vdW-DF2 run on In2Al5GaP6Sb2 [Cm] (remark: doubtful: it includes the strain energy of another functional's geometry) finished: excess enthalpy over a mechanical mixture of P3m1 InGa3P3Sb and P3m1 InAl3P3Sb = 2.127 meV per atom